ZnSeO₃ (zinc selenite) (Pnma, No. 62) by the Bethe-Salpeter equation (on r²SCAN's bands) → Eb^BSE (lowest singlet exciton) 0.668 eV, splitting between the lowest singlet and the lowest bright exciton 119 meV, E(first non-dark singlet) − E(S1) 119 meV, exciton singlet–triplet splitting 531.8 meV
ScYTe₃Se (P1̄, No. 2) by DFT-r2SCAN → mean atomic volume 29.6 Å3/atom
Te8S (C2), temperature: 300 by r²SCAN+rVV10 → lattice thermal conductivity κL in the c direction at 300 K from the phonon BTE with the r2SCAN functional 1.19 W/(m K)
KAsP₂O₇ (P2₁/c, No. 14) by DFT-r2SCAN → mean atomic volume 16.3 Å3/atom
Cs2GeCl2F2 (Fmm2) by r²SCAN+rVV10 → crystallographic density Dx 3.79 g cm⁻³, formation energy with respect to competing phases 42 meV atom⁻¹, cohesive energy of the solid 3.75 eV/atom
In₂RhRu (Fm3̄m, No. 225) by r²SCAN+rVV10 → crystallographic density Dx 11.11 g cm⁻³, cohesive energy of the solid 4.76 eV/atom, D(EF) 0.309 per eV per atom
AlInSe₃S₂ (Cc, No. 9) by DFT-r2SCAN → computed VBM–CBM gap 1.72 eV
TaInO₂F₂ (P4/mmm, No. 123) by HSE06, of the electrons alone, at long wavelengths → birefringence δ 0.295, optical refractive index 1.968